Task: estimate the rVV10 result for WHfS2Te2 in P3m1.
Answer: energy of formation -0.7 eV/atom

Task: estimate the optB86b-vdW result for HfZr2N3 in I4/mmm.
Answer: energy of formation -2.0 eV/atom

Task: estimate the revTPSS result for B3NP2 in P3m1 (remark: doubtful: it includes the strain energy of another functional's geometry).
Answer: energy of formation -0.2 eV/atom

Task: estimate the PET-MAD-S 1.6 (machine-learned potential) result for ordered ReS1.5Se0.5 in Pm (remark: doubtful: it includes the strain energy of another functional's geometry).
Answer: energy of formation -0.4 eV/atom

Task: estimate the LDA result for SrCoPO2 in P4/mmm (remark: doubtful: it includes the strain energy of another functional's geometry).
Answer: energy of formation -1.1 eV/atom

Q: What does PBE give for MoTi2Cr2N5 in R3m?
A: The energy of formation is -0.9 eV/atom.

Q: What does LDA give for LaYSc2O6 in P-3m1?
A: The energy of formation is -3.9 eV/atom.

Q: What does MACE-MPA-0 (machine-learned potential) give for ordered SnZr0.5Hf0.5O3 in P4/mmm?
A: The energy of formation is -2.5 eV/atom.

Q: What does PBEsol give for BaMgHfZrO6 in Pmmm?
A: The energy of formation is -3.0 eV/atom.

Q: What does PBE+U give for RbKMnF4 in P4/mmm?
A: The energy of formation is -3.0 eV/atom.

Q: What does SCAN give for V13Ni3 in P4/mmm (remark: doubtful: it includes the strain energy of another functional's geometry)?
A: The energy of formation is -0.1 eV/atom.

Q: What does PET-OMat-S (machine-learned potential) give for ordered Ta0.5Nb0.5N in Pmm2?
A: The energy of formation is -1.2 eV/atom.

Q: What does PET-OMat-S (machine-learned potential) give for Ga3PAsSb in P3m1?
A: The energy of formation is -0.2 eV/atom.

Task: estimate the PBEsol result for NbW6MoPt4 in Pm.
Answer: energy of formation -0.1 eV/atom

Task: estimate the PET-OMAD-S (machine-learned potential) result for ordered CsGeCl2.5Br0.5 in Cmmm.
Answer: energy of formation -1.4 eV/atom

Task: estimate the r²SCAN result for Hf3Zr3AlGe in R-3.
Answer: energy of formation -0.3 eV/atom

Task: estimate the r²SCAN result for Na5ClBr4 in I4/mmm (remark: doubtful: it includes the strain energy of another functional's geometry).
Answer: energy of formation -1.9 eV/atom

Task: estimate the PBEsol result for ZrTiMoC in P-6m2.
Answer: energy of formation -0.3 eV/atom

Q: What does SevenNet-l3i5 (machine-learned potential) give for double perovskite Ba2ScNbO6?
A: The energy of formation is -3.1 eV/atom.

Task: estimate the optB88-vdW result for ordered HgS0.125Te0.875 in Pmmm.
Answer: energy of formation -0.2 eV/atom

Q: What does r²SCAN give for Ge2ZrTiO6 in P4/mmm?
A: The energy of formation is -2.1 eV/atom.

Q: What does AM05 give for CuAu-ordered GaP0.5As0.5 in P-4m2?
A: The energy of formation is -0.4 eV/atom.

Task: estimate the LDA result for LaTiO2S in P4/mmm.
Answer: energy of formation -2.8 eV/atom

Q: What does PBE give for ordered GaP0.25As0.75 in Amm2?
A: The energy of formation is -0.4 eV/atom.